Zn2Se2·5H2O (No. 5) | r²SCAN+D4 | average volume per atom 11.6 Å³/atom
La2CrO5 (No. 62) | r²SCAN+U | density 5.62 g/cm³
SrCaAg (No. 62) | r2SCAN | calculated Eg 0.00 eV
LiMgH4 (No. 166) | r2SCAN | average volume per atom 7.9 Å³/atom
CrBe2 (No. 194) | r2SCAN | calculated minimum direct band gap 0.77 eV
TlFeS2 (Cc) | r2SCAN | magnetic moment per atom 0.00 Bohr magnetons per atom
Re6Co6Si (No. 166) | r2SCAN | largest site-resolved magnetic moment 1.20 μB | μ0M 0.00 T | absolute DOS spin polarization at EF 0.0 % | energy by which FM order is favored over the best competing order -25 meV per magnetic atom
Co3Fe8O16 (P2/m) | r²SCAN+U | ΔHf -1.53 eV/atom